First-principles data

crystal  space group  system  functional  remark  result  experiment
SrSnP  P4/nmm, #129  neutral missing strontium atom (v_Sr), supercell size: 24 atoms, reference: pure elements  r²SCAN  -  defect formation energy 4.64 eV  -
PbSi5Ge6  P3m1  -  GGA-PBE  -  density of states within about 0.4 eV of the Fermi level 0.136 states/eV per atom  -
TiV3Al2C2  P3m1, #156  neutral aluminum antisite on the vanadium site (Al_V) (site 1 of 3), supercell size: 32 atoms, reference: pure elements  r²SCAN  -  defect formation energy 1.67 eV  -
CdZnSeTe  P3m1  V substituting for Zn (next to 1 Se and 3 Te), 1 in 8  GGA-PBE  -  lattice constant a 4.371 Å; lattice constant c 14.36 Å; mean distance from the doped site to its 4 nearest neighbours 2.644 Å; change in volume per atom 0.696 %  -
CdHgTe2  R3m  neutral Hg vacancy, 28-atom cell  GGA-PBEsol  -  mean outward shift of the defect site's first shell of neighbours -0.292 Å; largest shift of a host atom 0.296 Å  -
YAlO3 (yttrium orthoaluminate)  R-3, #148  -  GGA-PBEsol  -  energy of formation -3.30 eV per atom  YAlO3 (perovskite, Pnma): formation enthalpy -1813.4 kJ/mol (298 K)
CuAu-type NaBi  -  -  LDA  doubtful  density of states within about 0.4 eV of the Fermi level 0.404 states/eV per atom  -
InSe (indium monoselenide)  R3m, #160  2D form, layer count 2  revPBE+D3(BJ)  -  calculated smallest direct gap 1.200 eV  bulk InSe (rhombohedral, R3m): smallest direct gap 1.35 eV
SnGeSb4Te8  Cm  sheet, 1 layer  LDA  doubtful  electron affinity 4.96 eV  -
Tl2BiSbSe4(010) surface  C2/m, #12  6.3 Å slab  GGA-PBEsol  -  mean distance to the nearest neighbour 2.901 Å; distance between the film's outermost nuclei 4.272 Å; shortest distance between two atoms 2.763 Å  -
cubic BAs  F-43m  (110) surface, 10.2 Å film  GGA-PBE  -  ionization potential 5.15 eV  -
AuCu3-type YIn3  Pm-3m, #221  neutral missing yttrium atom (v_Y), supercell size: 32 atoms  r²SCAN  -  density of states within about 0.4 eV of the Fermi level 0.435 states/eV per atom  -
ordered Hf0.2Ti0.8Se2  P-3m1, #164  antimony substituting for selenium (Sb_Se) (site 4 of 5), 10% Sb substitution  PBE+D3(BJ)  -  lattice constant a 3.512 Å; lattice constant c 29.95 Å; mean distance from the doped site to its 3 nearest neighbours 2.890 Å; change in volume per atom 0.677 %  -
ScInGaN3  P3m1, #156  -  GGA-PBEsol  without LO-TO splitting  top optical phonon 619 cm⁻¹  -
ZrTaN2  P-6m2, #187  -  GGA-PBE  -  elastic constant C33 563.2 GPa; elastic constant C44 131.7 GPa  -
BaCaGa4P4(11-20) surface  P-3m1, #164  7.9 Å slab  r²SCAN  -  ionization potential 3.38 eV  -
silicon-XII  -  germanium on a lattice site (Ge_Si) (site 2 of 2), 1/32 substitution  r²SCAN  -  substitution energy 0.22 eV  -
Mo3Fe3Al2C2  P-4m2, #115  -  GGA-PBE  -  lattice constant a 4.001 Å; lattice constant c 7.914 Å  -
Ge4S4Te3Se  -  sheet  LDA  -  mean distance to the nearest neighbour 2.504 Å; height between the outermost atoms 3.276 Å; lattice constant a 6.977 Å; mean distance from Se to its 3 nearest neighbours 2.507 Å; mean distance from Te to its 3 nearest neighbours 2.819 Å  -
Mg3CdZn2O6  P3m1, #156  aluminum substituting for zinc (Al_Zn) (site 1 of 2), 1/6 substitution  LDA  doubtful  calculated widest gap near the Fermi level 0.623 eV  -
Ga2CO  P3m1, #156  -  GGA-PBE  -  elastic constant C33 198.9 GPa; elastic constant C44 60.87 GPa  -
Ti3CN2  Immm, #71  -  r²SCAN  -  calculated band gap 0.00 eV  -
Cd3S2Se  I4/mmm, #139  arsenic substituting for sulfur (As_S), 25% As substitution  r²SCAN  -  lattice constant a 3.938 Å; lattice constant c 16.72 Å; mean distance from the doped site to its 6 nearest neighbours 2.790 Å; change in volume per atom 1.559 %  -
ZrTiNbN3  Imm2, #44  -  GGA-PBE  -  volume 10.9 Å³ per atom  -